[r2SCAN+rVV10] WTiMo₂Te₈ (space group Pmm2, no. 25): largest W–ligand distance in the first coordination shell = 2.730 Å